DFT results

We ran ωB97M-V//ωB97X-D3(BJ) on gaseous Zr(OEt)3⁻ (anion of: triethoxozirconium) and found that its spin multiplicity of the ground state is 1.